clean Si(001)-(2×1) with rebonded SB steps, reaction AsH3(g) → AsH2* + H* (dissociative adsorption) at two neighbouring rebonded atoms at a step's foot (bare Si and bare Si), 4.73 nm² cell by RPBE//r2SCAN+rVV10 (remark: not checked against measurements; the steps were kept buckled, though a level form with spins is lower in some methods) => E_ads before reaction (negative = bound) -0.08 eV
a-SiO₂ with 4.1 F atoms/nm², etch step (*O)2SiF2 + CHF3(g) → (*O)SiF3 + *OCHF2 (CHF3 breaking the Si-O back bond), at the Si that starts bonded to F at 1.56, F at 1.58, O at 1.60 and O at 1.61 Å, whose 1.61 Å bond breaks, 1.45 nm² cell by HSE06-D3(BJ)//r2SCAN+rVV10 with a CCSD(T) cluster correction (remark: not checked against measurements; one patch of a glass that a learned potential made; one site of one small amorphous model; the surface is metastable, as it has a lower form) => adsorption energy E_ads before reaction (negative = exothermic) -0.27 eV, ΔE_rxn from isolated reactants to product -0.12 eV